Computed values

When one impact of a neutral 6.8 eV Xe atom on clean Pt(111) (projectile launched 30° from the normal, aimed to miss one top-layer platinum atom by 1.18 Å and another by 1.58 Å, 0 K substrate) is calculated with r2SCAN molecular dynamics (remark: one trajectory, not a mean), the E_kin of the remaining atoms at the final time step (405 fs) is 1.22 eV, the increase in potential energy at the end of the 405 fs run is 1.66 eV and the energy extracted by the damping forces emulating the rest of the solid over the whole 405 fs run is 1.32 eV. When one impact of a neutral 8 eV He atom on clean W(100) (incident along the normal, on a line that passes 1.81 Å from W at the top and 1.89 Å from W at the top, slab at 0 K) is calculated with r2SCAN molecular dynamics (remark: one trajectory, not a mean), the E_kin of the remaining atoms at the final time step (136 fs) is 1.09 eV, the increase in potential energy at the end of the 136 fs run is 0.54 eV and the energy extracted by the damping forces emulating the rest of the solid over the whole 136 fs run is 0.11 eV. When one impact of a neutral 15 eV Ar atom on fluorinated monoclinic HfO2(-111) at a coverage of 18.3 F nm⁻² (incident along the normal, aimed at a point 0.1 Å from the middle of the widest gap between the top atoms, on a line that passes 1.73 Å from F 1.0 Å above the top and 1.85 Å from F 0.3 Å above the top, slab at 0 K) is calculated with r2SCAN molecular dynamics (remark: the total energy wasn't well conserved; one trajectory, not a mean), the E_kin of the remaining atoms at the final time step (168 fs) is 4.51 eV, the increase in potential energy at the end of the 168 fs run is 4.70 eV and the energy extracted by the damping forces emulating the rest of the solid over the whole 168 fs run is 0.86 eV. We ran r2SCAN molecular dynamics on one impact of a neutral 5 eV H atom on bare Si(100), with buckled dimers (p(2×2)) (incident along the normal, on a line that passes 1.79 Å from Si at the top and 0.84 Å from Si 1.4 Å below the top, slab at 0 K) (remark: the total energy wasn't well conserved; the slab is thin for this impact; one trajectory, not a mean) and found that its E_kin of the remaining atoms at the final time step (167 fs) is 1.01 eV, its increase in potential energy at the end of the 167 fs run is 1.00 eV and its energy extracted by the damping forces emulating the rest of the solid over the whole 167 fs run is 0.43 eV.